DFT results

## diamond (C), substitutional Ru impurity, lowest formation energy configuration for each q
HSE06 results
transition level above the valence band top at a hydrostatic volume change of -1.5% (+1/0): 0.067 eV
transition level above the valence band top at a hydrostatic volume change of +1.5% (+1/0): 0.081 eV
transition level above the valence band top at -2% biaxial strain in the (001) plane in the most favourable orientation (+1/0): 0.091 eV
transition level above the valence band top at -1% strain under uniaxial stress along [110] in the most favourable orientation (+1/0): 0.065 eV
transition level above the valence band top at +1% strain under uniaxial stress along [110] in the most favourable orientation (+1/0): 0.032 eV

## hexagonal La2O3 (space group P-3m1, #164), Si atom occupying a La lattice site, lowest formation energy configuration for each q
HSE06 results
remark: not checked against measurements
transition level above the valence band top at a hydrostatic volume change of -1.5% (+1/-1): 4.730 eV
transition level above the valence band top at a hydrostatic volume change of +1.5% (+1/-1): 4.661 eV
transition level above the valence band top at -2% biaxial strain in the (001) plane (+1/-1): 4.945 eV
transition level above the valence band top at +2% biaxial strain in the (001) plane (+1/-1): 4.361 eV
transition level above the valence band top at -1% strain under uniaxial stress along [100] in the most favourable orientation (+1/-1): 4.678 eV
transition level above the valence band top at +1% strain under uniaxial stress along [100] in the most favourable orientation (+1/-1): 4.653 eV

## alpha-GaN, Hg atom occupying a Ga lattice site, lowest formation energy configuration for each q
HSE06 results
remark: not checked against measurements
transition level above the valence band top at a hydrostatic volume change of -1.5% (0/-1): 0.750 eV
transition level above the valence band top at a hydrostatic volume change of +1.5% (0/-1): 0.747 eV
transition level above the valence band top at -2% biaxial strain in the (001) plane (0/-1): 0.747 eV
transition level above the valence band top at +2% biaxial strain in the (001) plane (0/-1): 0.633 eV
transition level above the valence band top at -1% strain under uniaxial stress along [100] in the most favourable orientation (0/-1): 0.729 eV
transition level above the valence band top at +1% strain under uniaxial stress along [100] in the most favourable orientation (0/-1): 0.742 eV

## InGaZnO4 (space group P2/m), Ag on Ga's site, with its cations ordered, in its lowest form at each charge
HSE06 results
remark: the supercell may bias an open shell's anisotropy; not checked against measurements
transition level above the valence band top at a hydrostatic volume change of -1.5% (0/-1): 1.576 eV
transition level above the valence band top at a hydrostatic volume change of +1.5% (0/-1): 1.506 eV
transition level above the valence band top at -2% biaxial strain in the (001) plane (0/-1): 1.592 eV
transition level above the valence band top at +2% biaxial strain in the (001) plane (0/-1): 1.478 eV
transition level above the valence band top at -1% strain under uniaxial stress along [100] (0/-1): 1.533 eV
transition level above the valence band top at +1% strain under uniaxial stress along [100] (0/-1): 1.553 eV

## zinc-blende SiGe, interstitial Zn, alloy with ordered site occupancies, energetically preferred defect structure taken separately for each charge
HSE06 results
remark: not checked against measurements
transition level above the valence band top at a hydrostatic volume change of -1.5% (+1/0): 0.535 eV
transition level above the valence band top at a hydrostatic volume change of +1.5% (+1/0): 0.533 eV
transition level above the valence band top at -2% biaxial strain in the (001) plane (+1/0): 0.421 eV
transition level above the valence band top at +2% biaxial strain in the (001) plane (+1/0): 0.343 eV
transition level above the valence band top at -1% strain under uniaxial stress along [110] (+1/0): 0.461 eV
transition level above the valence band top at +1% strain under uniaxial stress along [110] (+1/0): 0.490 eV

## 4H-SiC, interstitial F, lowest formation energy configuration for each q
HSE06 results
remark: not checked against measurements
transition level above the valence band top at a hydrostatic volume change of -1.5% (+1/-1): 0.928 eV
transition level above the valence band top at a hydrostatic volume change of +1.5% (+1/-1): 0.954 eV
transition level above the valence band top at -2% biaxial strain in the (001) plane (+1/-1): 1.034 eV
transition level above the valence band top at +2% biaxial strain in the (001) plane (+1/-1): 0.681 eV
transition level above the valence band top at -1% strain under uniaxial stress along [100] in the most favourable orientation (+1/-1): 0.909 eV
transition level above the valence band top at +1% strain under uniaxial stress along [100] in the most favourable orientation (+1/-1): 0.873 eV

## monoclinic HfO2 (space group P2_1/c, #14), Os atom occupying a Hf lattice site, lowest formation energy configuration for each q
HSE06 results
remark: the supercell may bias an open shell's anisotropy; not checked against measurements
transition level above the valence band top at a hydrostatic volume change of -1.5% (+1/0): 2.672 eV
transition level above the valence band top at a hydrostatic volume change of +1.5% (+1/0): 2.668 eV
transition level above the valence band top at -2% biaxial strain in the (001) plane (+1/0): 2.800 eV
transition level above the valence band top at +2% biaxial strain in the (001) plane (+1/0): 2.593 eV
transition level above the valence band top at -1% strain under uniaxial stress along [100] (+1/0): 2.696 eV
transition level above the valence band top at +1% strain under uniaxial stress along [100] (+1/0): 2.621 eV

## alpha-Al2O3 (space group R-3c, #167), N atom occupying an O lattice site paired with an O-site vacancy, lowest formation energy configuration for each q
HSE06 results
remark: the supercell may bias an open shell's anisotropy; not checked against measurements
transition level above the valence band top at a hydrostatic volume change of -1.5% (+1/0): 4.031 eV
transition level above the valence band top at a hydrostatic volume change of +1.5% (+1/0): 4.137 eV
transition level above the valence band top at -2% biaxial strain in the (001) plane (+1/0): 3.945 eV
transition level above the valence band top at +2% biaxial strain in the (001) plane (+1/0): 4.027 eV
transition level above the valence band top at -1% strain under uniaxial stress along [100] in the most favourable orientation (+1/0): 4.057 eV
transition level above the valence band top at +1% strain under uniaxial stress along [100] in the most favourable orientation (+1/0): 4.093 eV

## MgO (space group Fm-3m), F on O's site next to a vacancy of Mg, in its lowest form at each charge
HSE06 results
remark: the supercell may bias an open shell's anisotropy; not checked against measurements
transition level above the valence band top at a hydrostatic volume change of -1.5% (+1/0): 0.288 eV
transition level above the valence band top at a hydrostatic volume change of +1.5% (+1/0): 0.308 eV
transition level above the valence band top at -2% biaxial strain in the (001) plane in the most favourable orientation (+1/0): 0.202 eV
transition level above the valence band top at +2% biaxial strain in the (001) plane in the most favourable orientation (+1/0): 0.248 eV
transition level above the valence band top at -1% strain under uniaxial stress along [110] in the most favourable orientation (+1/0): 0.258 eV
transition level above the valence band top at +1% strain under uniaxial stress along [110] in the most favourable orientation (+1/0): 0.253 eV

## wurtzite AlN, C atom occupying a N lattice site paired with a Si atom occupying an Al lattice site, lowest formation energy configuration for each q
HSE06 results
remark: not checked against measurements
transition level above the valence band top at a hydrostatic volume change of -1.5% (+1/0): 0.930 eV
transition level above the valence band top at a hydrostatic volume change of +1.5% (+1/0): 0.943 eV
transition level above the valence band top at -2% biaxial strain in the (001) plane (+1/0): 0.989 eV
transition level above the valence band top at +2% biaxial strain in the (001) plane (+1/0): 0.863 eV
transition level above the valence band top at -1% strain under uniaxial stress along [100] in the most favourable orientation (+1/0): 0.949 eV
transition level above the valence band top at +1% strain under uniaxial stress along [100] in the most favourable orientation (+1/0): 0.922 eV

## β-Ga2O3 (space group C2/m), C on O's site next to a vacancy of O, in its lowest form at each charge
HSE06 results
remark: its two charges lie on unlike sites or axes; not checked against measurements
transition level above the valence band top at a hydrostatic volume change of -1.5% (0/-2): 3.728 eV
transition level above the valence band top at a hydrostatic volume change of +1.5% (0/-2): 3.748 eV
transition level above the valence band top at -2% biaxial strain in the (001) plane (0/-2): 3.697 eV
transition level above the valence band top at +2% biaxial strain in the (001) plane (0/-2): 3.712 eV
transition level above the valence band top at -1% strain under uniaxial stress along [100] (0/-2): 3.756 eV
transition level above the valence band top at +1% strain under uniaxial stress along [100] (0/-2): 3.722 eV

## c-Si, substitutional Cu impurity, lowest formation energy configuration for each q
HSE06 results
remark: the spin is unsure
transition level above the valence band top at a hydrostatic volume change of -1.5% (+1/0): 0.155 eV
transition level above the valence band top at a hydrostatic volume change of +1.5% (+1/0): 0.162 eV
transition level above the valence band top at -2% biaxial strain in the (001) plane in the most favourable orientation (+1/0): 0.163 eV
transition level above the valence band top at -1% strain under uniaxial stress along [110] in the most favourable orientation (+1/0): 0.052 eV

## HfZrO4 (space group Pc), N on O's site next to Si on Hf's site, an ordered alloy, in its lowest form at each charge
HSE06 results
remark: the supercell may bias an open shell's anisotropy; its two charges lie on unlike sites or axes; a charge isn't stable at this strain; not checked against measurements
transition level above the valence band top at a hydrostatic volume change of -1.5% (+2/-1): 2.249 eV
transition level above the valence band top at -1% strain under uniaxial stress along [100] (+2/-1): 2.186 eV

## bixbyite In2O3 (space group Ia-3), Cr on In's site, in its lowest form at each charge
HSE06 results
remark: the supercell may bias an open shell's anisotropy; not checked against measurements
transition level above the valence band top at a hydrostatic volume change of -1.5% (+2/+1): 0.542 eV
transition level above the valence band top at a hydrostatic volume change of +1.5% (+2/+1): 0.659 eV
transition level above the valence band top at -2% biaxial strain in the (001) plane in the most favourable orientation (+2/+1): 0.517 eV
transition level above the valence band top at +2% biaxial strain in the (001) plane in the most favourable orientation (+2/+1): 0.709 eV
transition level above the valence band top at -1% strain under uniaxial stress along [110] in the most favourable orientation (+2/+1): 0.586 eV
transition level above the valence band top at +1% strain under uniaxial stress along [110] in the most favourable orientation (+2/+1): 0.627 eV

## monoclinic ZrO2 (space group P2_1/c, #14), N atom occupying an O lattice site paired with interstitial H, lowest formation energy configuration for each q
HSE06 results
remark: the pair may not be bound; its two charges lie on unlike sites or axes; not checked against measurements
transition level above the valence band top at a hydrostatic volume change of -1.5% (0/-2): 4.549 eV
transition level above the valence band top at a hydrostatic volume change of +1.5% (0/-2): 4.478 eV
transition level above the valence band top at +2% biaxial strain in the (001) plane (0/-2): 4.424 eV
transition level above the valence band top at -1% strain under uniaxial stress along [100] (0/-2): 4.562 eV
transition level above the valence band top at +1% strain under uniaxial stress along [100] (0/-2): 4.441 eV

## wurtzite ZnO, N atom occupying an O lattice site paired with an O-site vacancy, lowest formation energy configuration for each q
HSE06 results
remark: its two charges lie on unlike sites or axes; not checked against measurements
transition level above the valence band top at a hydrostatic volume change of -1.5% (+1/-1): 2.054 eV
transition level above the valence band top at a hydrostatic volume change of +1.5% (+1/-1): 2.311 eV
transition level above the valence band top at -2% biaxial strain in the (001) plane (+1/-1): 1.948 eV
transition level above the valence band top at +2% biaxial strain in the (001) plane (+1/-1): 2.424 eV
transition level above the valence band top at -1% strain under uniaxial stress along [100] in the most favourable orientation (+1/-1): 2.138 eV
transition level above the valence band top at +1% strain under uniaxial stress along [100] in the most favourable orientation (+1/-1): 2.207 eV